Simulation summary

amorphous SiO2 with a surface OH density of 4.1 nm⁻², band of the Si-O stretch of OH bonded to Si (the lower in wavenumber of 2 such; one mode per cell) at the reacting site before the step O-SiHCl2* + H2O → O-SiHCl(OH)* + HCl (earlier: SiHCl3 binds at O-H and loses Cl as HCl), supercell cross-section 1.5 nm²; r2SCAN+rVV10 (remark: not checked against measurements; one small patch, and a learned potential made the glass); IR intensity per cell from the dynamic dipole normal to the surface: 20 km/mol
bare Ru(0001), band of the antisymmetric C-H stretch of CH3 bonded to N (the 3rd highest in wavenumber of 3 such; one mode per cell) at the reacting site after the step Ta(NMe2)5 → Ta(NMe2)4* + NMe2*, 1.0 nm² cell; rev-vdW-DF2 (remark: not checked against measurements; the product may have lower forms); IR intensity per cell from the dynamic dipole normal to the surface: 1.8 km/mol
otherwise H-covered Si(110), band of the Ge-H stretch of GeH bonded to Ge and two Si (one mode per cell) at the reacting site before the step CH3* + H* → CH4(g) (at two bonded surface atoms (Ge-CH3 and Ge-H)), 1.3 nm² cell; rev-vdW-DF2 (remark: not checked against measurements); IR intensity per cell from the dynamic dipole normal to the surface: 15 km/mol
bare Ge(100), with buckled dimers (p(2×2)), band of the symmetric Si-C stretch of CH3 bonded to Si (one mode per cell) at the reacting site after the step SiMe3(NMe2) → SiMe3* + NMe2*, 1.3 nm² cell; DFT (PBEsol) (remark: not checked against measurements; the product may have lower forms); IR intensity per cell from the dynamic dipole normal to the surface: 4.2 km/mol
amorphous Al2O3 with a surface OH density of 7.2 nm⁻², band of the bend of OH bonded to two Al (the highest in wavenumber of 3 such; 2 modes per cell) at the reacting site before the step O-H* + HfCl4 → O-HfCl3* + HCl, supercell cross-section 1.1 nm²; DFT (PBEsol) (remark: not checked against measurements; one small patch, and a learned potential made the glass; other bonds also changed, which the equation doesn't show; rough, from few k-points); IR intensity per cell summed over both in-plane directions: 600 km/mol
amorphous InGaZnO4 with a surface OH density of 6.9 nm⁻², band of the twist of CH2 bonded to C and N (mixed with the wag of CH2 bonded to C and N; the higher in wavenumber of 2 such; one mode per cell) at the reacting site before the step O-H* + O-SiH2(NEt2)* → (O)2SiH2* + HNEt2 (earlier: SiH2(NEt2)2 binds at O-H and loses NEt2 as HNEt2), supercell cross-section 1.2 nm²; rev-vdW-DF2 (remark: not checked against measurements; one small patch, and a learned potential made the glass); IR intensity per cell from the dynamic dipole normal to the surface: 0.2 km/mol
β-Si3N4(0001) covered with NH2 (6.0 nm⁻²) and NH (6.0 nm⁻²), band of the N-H stretch of weakly hydrogen-bonded NH2 bonded to Hf and Si (the lower in wavenumber of 2 such; one mode per cell) at the reacting site after the step N-H* + HfBr4 → N-HfBr3* + HBr, supercell cross-section 1.5 nm²; DFT (PBEsol) (remark: not checked against measurements; the product may have lower forms); IR intensity per cell from the dynamic dipole normal to the surface: 44 km/mol
TiN(111) with a full layer of NH in place of the next N layer, band of the N-H stretch of weakly hydrogen-bonded NH bonded to three Ti (4 modes per cell) at the reacting site after the step N-H* + MoO2Cl2 → N-MoO2Cl* + HCl, supercell cross-section 0.9 nm²; DFT (PBEsol) (remark: not checked against measurements; an idealized termination; the product may have lower forms); IR intensity per cell from the dynamic dipole normal to the surface: 61 km/mol
(-111) facet of monoclinic HfO2 hydroxylated to 2.3 terminal and 2.3 bridging OH sites per nm², band of the symmetric C-H stretch of CH2 bonded to Al and C (one mode per cell) at the reacting site after the step O-H* + AlEt3 → O-AlEt2* + C2H6, supercell cross-section 1.3 nm²; rev-vdW-DF2 (remark: not checked against measurements; the product may have lower forms); IR intensity per cell from the dynamic dipole normal to the surface: 7.5 km/mol
pristine Mo(110), band of the scissor of CH2 bonded to C and three Mo (one mode per cell) at the reacting site after the step Et* → CH2=CH2* + H* (earlier: Et is adsorbed alone), supercell cross-section 1.1 nm²; rev-vdW-DF2 (remark: not checked against measurements; the product may have lower forms); IR intensity per cell from the dynamic dipole normal to the surface: 1.3 km/mol